compound	case	functional	remark	result
Al0.67Sc0.33N (wurtzite), Ga content 25% of cation sites	stress-free, one quasi-random Al20Sc16Ga12N48 cell, lowest unconstrained path found for polarization reversal in 48 formula units	r²SCAN+rVV10	not checked against measurements	energy barrier to polarisation reversal, ΔE_b 70.1 meV per formula unit
AlN (wurtzite), In content 16.7% of cation sites	(0001) film at -1% biaxial strain, one quasi-random Al40In8N48 cell, lowest unconstrained path found for polarization reversal in 48 formula units	r²SCAN	not checked against measurements	energy barrier to polarisation reversal, ΔE_b 96.9 meV per formula unit
wz-AlN:Zn,W with 25% Zn and 8.33% W as percentages of all cation sites	stress-free, one quasi-random Al32Zn12W4N48 cell, uniform polarization reversal through the layered hexagonal structure	LDA	not checked against measurements; an electronic state is unsure; a structure has almost no gap, so the k-mesh may be too coarse	energy barrier to polarisation reversal, ΔE_b 173.9 meV per formula unit; ΔE between final and initial polarization states, E_final − E_initial, with dopants kept on their original sites 18.5 meV per formula unit
GaN (wurtzite), Y content 41.7% of cation sites	stress-free, one quasi-random Ga28Y20N48 cell, lowest unconstrained path found for polarization reversal in 48 formula units	HSE06 on r²SCAN+rVV10 geometries	not checked against measurements	energy barrier to polarisation reversal, ΔE_b 41.9 meV per formula unit
Pca2₁ ZrO2 with 6.25% Ge on the cation sites	(001) film at +1% biaxial strain, one quasi-random Zr30Ge2O64 cell, uniform polarization reversal with oxygen crossing the cation planes, through Pbcm	r²SCAN	not checked against measurements	energy barrier to polarisation reversal, ΔE_b 191.5 meV per formula unit; ΔE between final and initial polarization states, E_final − E_initial, with dopants kept on their original sites 0.2 meV per formula unit; ferroelectric polarization P_s along c, half of the total reversal 2P_s 81.3 μC/cm2
polar o-Hf0.5Zr0.5O2 with 6.25% of the cations replaced by La and 1.56% of the O sites left vacant as compensation	(111) film at 0% biaxial strain, one quasi-random Hf15Zr15La2O63 cell, lowest unconstrained path found for polarization reversal in 32 formula units	HSE06 on r²SCAN+rVV10 geometries	not checked against measurements	energy barrier to polarisation reversal, ΔE_b 53.1 meV per formula unit
polar orthorhombic (Pca21) ZrO2 with Ba on 6.25% of the cation sites and compensating vacancies on 3.12% of the O sites	stress-free, one quasi-random Zr30Ba2O62 cell, lowest unconstrained path found for polarization reversal in 32 formula units	HSE06 on r²SCAN+rVV10 geometries	not checked against measurements	energy barrier to polarisation reversal, ΔE_b 31.6 meV per formula unit
polar orthorhombic (Pca21) Hf0.5Zr0.5O2 with Sc on 3.12% of the cation sites and Ta on 3.12% of the cation sites	stress-free, one quasi-random Hf15Zr15ScTaO64 cell, uniform polarization reversal through the tetragonal structure	r²SCAN+rVV10	not checked against measurements	energy barrier to polarisation reversal, ΔE_b 62.3 meV per formula unit; ΔE between final and initial polarization states, E_final − E_initial, with dopants kept on their original sites 0.4 meV per formula unit; ferroelectric polarization P_s along c, half of the total reversal 2P_s 53.8 μC/cm2
Hf0.5Zr0.5O2 in the polar orthorhombic Pca2_1 structure with Y replacing 3.12% and Sc replacing 3.12% of the cations, charge-balanced by vacancies on 1.56% of the O sites	stress-free, one quasi-random Hf15Zr15YScO63 cell, uniform polarization reversal through the tetragonal structure	r²SCAN+rVV10	not checked against measurements	energy barrier to polarisation reversal, ΔE_b 47.1 meV per formula unit; ΔE between final and initial polarization states, E_final − E_initial, with dopants kept on their original sites 9.8 meV per formula unit; ferroelectric polarization P_s along c, half of the total reversal 2P_s 49.6 μC/cm2
polar o-HfO2 with 6.25% of the cations replaced by Pb and 3.12% of the O sites left vacant as compensation	stress-free, one quasi-random Hf30Pb2O62 cell, lowest unconstrained path found for polarization reversal in 32 formula units	LDA	not checked against measurements	energy barrier to polarisation reversal, ΔE_b 29.7 meV per formula unit
cation–anion codoped Pca2₁ ZrO2 (Al on 3.12% of cation sites, F on 1.56% of anion sites)	stress-free, one quasi-random Zr31AlO63F cell, lowest unconstrained path found for polarization reversal in 32 formula units	r²SCAN	not checked against measurements	energy barrier to polarisation reversal, ΔE_b 30.8 meV per formula unit
wz-ZnO:Li,In with 4.17% Li and 4.17% In as percentages of all cation sites	stress-free, one quasi-random Zn44Li2In2O48 cell, lowest unconstrained path found for polarization reversal in 48 formula units	LDA	not checked against measurements	energy barrier to polarisation reversal, ΔE_b 61.5 meV per formula unit
Pca2₁ HfO2 with 6.25% C on the cation sites	stress-free, one quasi-random Hf30C2O64 cell, uniform polarization reversal through the tetragonal structure	r²SCAN+rVV10	not checked against measurements; the tetragonal structure is no minimum here, so the path may pass by others	energy barrier to polarisation reversal, ΔE_b 113.3 meV per formula unit; ΔE between final and initial polarization states, E_final − E_initial, with dopants kept on their original sites -2.8 meV per formula unit; ferroelectric polarization P_s along c, half of the total reversal 2P_s 50.4 μC/cm2
GaN (wurtzite), Y content 16.7% of cation sites	(0001) film at -2% biaxial strain, one quasi-random Ga40Y8N48 cell, lowest unconstrained path found for polarization reversal in 48 formula units	r²SCAN	not checked against measurements	energy barrier to polarisation reversal, ΔE_b 90.7 meV per formula unit
wurtzite ZnO with Ca on 4.17% of the cation sites	stress-free, one quasi-random Zn46Ca2O48 cell, lowest unconstrained path found for polarization reversal in 48 formula units	r²SCAN	not checked against measurements	energy barrier to polarisation reversal, ΔE_b 55.8 meV per formula unit
Pca2₁ HfO2 with 3.12% Sn on the cation sites	stress-free, one quasi-random Hf31SnO64 cell, uniform polarization reversal through the tetragonal structure	HSE06 on r²SCAN+rVV10 geometries	not checked against measurements	energy barrier to polarisation reversal, ΔE_b 77.1 meV per formula unit
Al,Ta-codoped polar orthorhombic HfO2 (Pca2₁) with 12.5% Al and 12.5% Ta on the cation sites	stress-free, one quasi-random Hf24Al4Ta4O64 cell, uniform polarization reversal with oxygen crossing the cation planes, through Pbcm	HSE06 on r²SCAN+rVV10 geometries	not checked against measurements	energy barrier to polarisation reversal, ΔE_b 196.7 meV per formula unit
wurtzite AlN with Ca on 12.5% of the cation sites and Hf on 12.5% of the cation sites	stress-free, one quasi-random Al36Ca6Hf6N48 cell, lowest unconstrained path found for polarization reversal in 48 formula units	LDA	not checked against measurements	energy barrier to polarisation reversal, ΔE_b 59.5 meV per formula unit
Gd,Ta-codoped polar orthorhombic ZrO2 (Pca2₁) with 3.12% Gd and 3.12% Ta on the cation sites	stress-free, one quasi-random Zr30GdTaO64 cell, uniform polarization reversal with the polar and spacer layers swapping roles	r²SCAN+rVV10	not checked against measurements; the band's highest image may be no saddle; another path to the same state is lower	energy barrier to polarisation reversal, ΔE_b 101.8 meV per formula unit
AlN (wurtzite), Lu content 50% of cation sites	stress-free, one quasi-random Al24Lu24N48 cell, uniform polarization reversal through the layered hexagonal structure	HSE06 on r²SCAN+rVV10 geometries	not checked against measurements	energy barrier to polarisation reversal, ΔE_b 116.7 meV per formula unit
O-substituted wurtzite AlN (anion-site fraction 6.25%) with compensating cation vacancies (cation-site fraction 2.08%)	stress-free, Al47N45O3 cell, uniform polarization reversal through the layered hexagonal structure	LDA	not checked against measurements	energy barrier to polarisation reversal, ΔE_b 175.4 meV per formula unit; ΔE between final and initial polarization states, E_final − E_initial, with dopants kept on their original sites 0.0 meV per formula unit
Pca2₁ ZrO2	(111) film at +3% biaxial strain, lowest unconstrained path found for polarization reversal in 32 formula units	HSE06 on r²SCAN+rVV10 geometries	not checked against measurements	energy barrier to polarisation reversal, ΔE_b 11.0 meV per formula unit
polar o-HfO2 with 3.12% of the cations replaced by Mg and 1.56% of the O sites left vacant as compensation	(111) film at 0% biaxial strain, one quasi-random Hf31MgO63 cell, uniform polarization reversal with oxygen crossing the cation planes, through Pbcm	r²SCAN	not checked against measurements	energy barrier to polarisation reversal, ΔE_b 173.0 meV per formula unit; ΔE between final and initial polarization states, E_final − E_initial, with dopants kept on their original sites 0.0 meV per formula unit; ferroelectric polarization P_s along c, half of the total reversal 2P_s 68.0 μC/cm2
wurtzite Al0.67Sc0.33N carrying Ca on the cation sublattice at 8.33% site occupancy and O on the anion sublattice at 8.33% site occupancy	stress-free, one quasi-random Al28Sc16Ca4N44O4 cell, uniform polarization reversal through the layered hexagonal structure	HSE06 on r²SCAN+rVV10 geometries	not checked against measurements	energy barrier to polarisation reversal, ΔE_b 99.1 meV per formula unit
polar o-ZrO2 with 3.12% of the cations replaced by Ca and 1.56% of the O sites left vacant as compensation	(111) film at -2% biaxial strain, one quasi-random Zr31CaO63 cell, uniform polarization reversal with the polar and spacer layers swapping roles	LDA	not checked against measurements	energy barrier to polarisation reversal, ΔE_b 40.1 meV per formula unit; ΔE between final and initial polarization states, E_final − E_initial, with dopants kept on their original sites 30.7 meV per formula unit; ferroelectric polarization P_s along c, half of the total reversal 2P_s 54.1 μC/cm2
polar orthorhombic (Pca21) HfO2 with Cd on 3.12% of the cation sites and compensating vacancies on 1.56% of the O sites	stress-free, one quasi-random Hf31CdO63 cell, uniform polarization reversal through the tetragonal structure	LDA	not checked against measurements	energy barrier to polarisation reversal, ΔE_b 61.5 meV per formula unit; ΔE between final and initial polarization states, E_final − E_initial, with dopants kept on their original sites 11.6 meV per formula unit; ferroelectric polarization P_s along c, half of the total reversal 2P_s 52.6 μC/cm2
polar orthorhombic (Pca21) ZrO2 with Ca on 3.12% of the cation sites, compensating vacancies on 1.56% of the O sites and uncompensated vacancies on 1.56% of the O sites	stress-free, one quasi-random Zr31CaO62 cell, uniform polarization reversal through the tetragonal structure	PBEsol	not checked against measurements	energy barrier to polarisation reversal, ΔE_b 37.2 meV per formula unit; ΔE between final and initial polarization states, E_final − E_initial, with dopants kept on their original sites 19.9 meV per formula unit; ferroelectric polarization P_s along c, half of the total reversal 2P_s 49.5 μC/cm2
AlN (wurtzite), Gd content 16.7% of cation sites	(0001) film at +3% biaxial strain, one quasi-random Al40Gd8N48 cell, lowest unconstrained path found for polarization reversal in 48 formula units	r²SCAN	not checked against measurements	energy barrier to polarisation reversal, ΔE_b 50.8 meV per formula unit
wurtzite GaN with Sc on 25% of the cation sites	stress-free, one quasi-random Ga36Sc12N48 cell, lowest unconstrained path found for polarization reversal in 48 formula units	PBEsol	not checked against measurements	energy barrier to polarisation reversal, ΔE_b 88.7 meV per formula unit
wz-GaN:Sc (41.7 at.% of cations) with Sc in unbroken [0001] columns	stress-free, Ga28Sc20N48 cell, lowest unconstrained path found for polarization reversal in 48 formula units	PBEsol	not checked against measurements	energy barrier to polarisation reversal, ΔE_b 77.8 meV per formula unit
polar o-Hf0.5Zr0.5O2 with 3.12% of the cations replaced by Ca and 1.56% of the O sites left vacant as compensation	(111) film at -1% biaxial strain, one quasi-random Zr16Hf15CaO63 cell, uniform polarization reversal through the tetragonal structure	r²SCAN+rVV10	not checked against measurements	energy barrier to polarisation reversal, ΔE_b 55.2 meV per formula unit; ΔE between final and initial polarization states, E_final − E_initial, with dopants kept on their original sites 21.2 meV per formula unit; ferroelectric polarization P_s along c, half of the total reversal 2P_s 50.7 μC/cm2; spontaneous polarization along the film normal 29.9 μC/cm2
wz-Zn0.67Mg0.33O with 2.08% of the O sites vacant and no compensating defects	stress-free, one quasi-random Zn32Mg16O47 cell, uniform polarization reversal through the layered hexagonal structure	r²SCAN+rVV10	not checked against measurements	energy barrier to polarisation reversal, ΔE_b 53.2 meV per formula unit; ΔE between final and initial polarization states, E_final − E_initial, with dopants kept on their original sites 0.3 meV per formula unit; ferroelectric polarization P_s along c, half of the total reversal 2P_s 83.1 μC/cm2